DFT results

crystal	symmetry	case	functional	remark	result
F_i in a-In-Ga-Zn-O (In:Ga:Zn = 5:1:3)	-	site of a twofold-coordinated fluoride anion at charge -1, F–Ga and F–In distances of 1.99 and 2.21 Å respectively, Fermi energy at the conduction band edge, with respect to ½F2	DFT-r2SCAN	a learned potential made the glass; not checked against measurements; one site in one model	defect formation energy E^f[X^q] for q = -1 -2.81 eV
CH2CH2I_ads on nickel (111)	-	-	rev-vdW-DF2	this method missed its lab check; some starts fell apart, so it may be short-lived	formation energy (gas-phase references: CH4, HI, H2) 1.42 eV
scandium trialuminide	Pm-3m	neutral Al vacancy	RPBE on r²SCAN geometries	not checked against measurements	formation energy referenced to bulk Al 1.35 eV
atomic Si adsorbed on Si-terminated tetragonal MoSi2(112) precovered with 4.8 Si per nm²	-	cell cross-section 1.24 nm^2	optB88-vdW//rev-vdW-DF2	the same calculation in rev-vdW-DF2 missed its lab check on clean surfaces; an adsorbed state may be short-lived	E_form using SiH4 gas and H2 gas as references -0.03 eV; coverage-induced change in adsorption energy from the clean surface (positive if weaker) -0.01 eV
interstitial F in non-crystalline In-Ga oxide of metal ratio In:Ga = 2:1	-	fluoride site at q = -1, bond lengths F–Ga 1.98 Å, F–In 2.21 and 2.35 Å, Fermi level at the CBM, relative to ½F2	DD-PBE0	a learned potential made the glass; not checked against measurements; one site in one model	defect formation energy E^f[X^q] for q = -1 -3.68 eV
SiH3SiH2SiH2 adsorbate on the silicon-terminated (112) face of tetragonal-phase WSi2	-	-	rev-vdW-DF2	this method missed its lab check	E_form using SiH4 gas and H2 gas as references -1.07 eV
nitrogen incorporated in place of oxygen in an amorphous oxide of In, Ga and Zn in the atomic ratio 1:3:2	-	O site, original bond lengths Ga–O 1.84 Å, Zn–O 1.98 Å, Ga–O 2.01 Å, Zn–O 2.16 Å, EF at the CBM, referenced to ½N2 and ½O2	DD-PBE0	a learned potential made the glass; not checked against measurements, and a related check on crystals missed; a single hole may be bound too weakly; one site in one model	defect formation energy E^f[X^q] for q = 0 4.61 eV
Rh(cyclo[CCHCHCHCH])(CO)2 adsorbed on Rh(111)	-	-	rev-vdW-DF2	this method missed its lab check; a ligand is bound by another atom than usual	ΔEf [Rh(s), CH4(g), H2O(g), H2(g) reference] 6.62 eV
substitutional N on the O site in amorphous In-Zn-O (In:Zn = 5:1)	-	on O site, pre-defect bond distances to Zn/In/In = 1.93/2.10/2.14 Å, EC − EF = 0, w.r.t. ½N2 and ½O2	HSE06 (relaxed in HSE06)	a learned potential made the glass; not checked against measurements, and a related check on crystals missed; one site in one model	defect formation energy E^f[X^q] for q = +1 4.27 eV; defect formation energy E^f[X^q] for q = 0 4.53 eV; defect formation energy E^f[X^q] for q = -1 4.53 eV
single F-for-O substitution in amorphous-phase InGaZnO4	-	Fermi level at Ec, reference states 1/2 F2 and 1/2 O2, first shell of the O site before defect formation: Ga 1.86 Å, In 2.17 Å, Zn 2.18 Å, Zn 2.19 Å	HSE06 (relaxed in HSE06)	a learned potential made the glass; not checked against measurements; one site in one model	defect formation energy E^f[X^q] for q = -1 0.23 eV
N on O's site in amorphous In-Ga-Zn oxide (In:Ga:Zn = 1:4:1)	-	at an O site originally bonded to Ga at 1.82 Å, Ga at 1.83 Å, Zn at 2.02 Å, Fermi level at the conduction band minimum, against ½N2 and ½O2	DD-PBE0	a learned potential made the glass; not checked against measurements, and a related check on crystals missed; one site in one model	defect formation energy E^f[X^q] for q = -1 3.36 eV
Al(CH3)2Cl2 adsorbed on the Al-terminated RuAl(100) surface	-	-	r²SCAN+rVV10//rev-vdW-DF2	the same calculation in rev-vdW-DF2 missed its lab check	ΔEf [Al(s), CH4(g), HCl(g), H2(g) reference] -3.64 eV